Simulation summary

NaCl-type thorium monosulphide (1 1 0) surface, d_slab = 10.0 Å by DFT (PBEsol) → work function 3.05 eV; vs experimental value: ThS (Fm-3m): work function 3.4 eV (Richardson value, A = 100 A/cm2K2, thermionic emission)
Pt2SSe2Te [P3m1] by PBE+D3(BJ) → lattice constant a 3.804 Å, lattice constant c 9.546 Å
Zr2N [P42/mnm] by vdW-DF-cx (remark: doubtful: it includes the strain energy of another functional's geometry) → energy of formation -1.41 eV/atom
CaH12O6Br2 [P321], neutral V_Br center, 42-site supercell by DFT (PBEsol) (remark: doubtful: the moment doesn't fit the electron count, so bands are partly filled on this k-mesh) → net spin moment of the cell 0.853 μB, largest spin moment on one atom 0.018 μB